{"compound": "orthorhombic Li3AlF6", "space_group": "Pna21", "system": "Li_{i} center, in the growth that favours it most", "method": "r2SCAN with HSE06 band edges", "remark": "further charges may be stable", "formation energy (EF = Eg/2) [eV]": -1.03}
{"compound": "tetragonal Ca2Ge7O16", "space_group": "P-4b2", "system": "N_{O} center, site 8i at 0.07 0.86 0.34", "method": "hybrid DFT (HSE06)", "(0/-1) acceptor level above the valence band [eV]": 2.61, "(0/-1) acceptor level below the conduction band [eV]": 2.50}
{"compound": "W3O7(PO4)", "space_group": "P212121", "system": "(011) surface, ending in WO (out of WO2) over O (out of WO2) and OP", "method": "DFT (r2SCAN)", "E_surf [J/m²]": 1.80}
{"compound": "Ba2NiOsO6", "space_group": "Fm-3m", "method": "r2SCAN+U", "electronic density of states N(EF) with SO coupling [per eV per atom]": 0.51}
{"compound": "β-SbO2", "space_group": "C2/c", "system": "self-trapped hole", "method": "DFT (r2SCAN)", "energy gain of the trapped state over the delocalized state [eV]": 0.31, "level energy relative to the VBM (E − E_VBM) [eV]": 0.99, "structural distortion energy ΔE_dist [eV]": 0.68, "activation energy for hopping [eV]": 0.05}
{"compound": "tetragonal Fe2NiPd", "space_group": "P4/mmm", "system": "(001) slab, top layer NiPd, then 2 Fe", "method": "DFT (r2SCAN)", "vacuum work function [eV]": 4.47}
{"compound": "NiAs-type BaO", "space_group": "P63/mmc", "system": "interstitial Li", "method": "r2SCAN with HSE06 band edges", "(+1/0) donor level above the valence band [eV]": 3.79, "(+1/0) donor level below the conduction band [eV]": 0.02}
{"compound": "monoclinic Ti6C5", "space_group": "C2/m", "system": "(131) slab, top layer Ti6C5, then Ti6C5", "method": "DFT (r2SCAN)", "vacuum work function [eV]": 3.95}
{"compound": "orthorhombic ScO", "space_group": "Pmmn", "system": "(010) slab, top layer O, then Sc", "method": "DFT (r2SCAN)", "vacuum work function [eV]": 2.40}
{"compound": "quartz (SiO2)", "space_group": "P3221", "system": "H_{i}–Mg_{Si} complex", "method": "hybrid DFT (HSE06)", "association energy (isolated defects minus complex) for Fermi energy at mid-gap [eV]": 3.50}
{"compound": "monoclinic BaCuSi2P3", "space_group": "P21/m", "method": "DFT (r2SCAN)", "closest Si–P contact distance [Å]": 2.25, "closest Cu–P contact distance [Å]": 2.31, "closest Ba–P contact distance [Å]": 3.25}
{"compound": "cubic Sr3NF3", "space_group": "Pm-3m", "system": "(100) slab, top layer SrF2, then Sr2NF, from the bulk band edges", "method": "DFT (r2SCAN)", "ionisation energy [eV]": 2.00}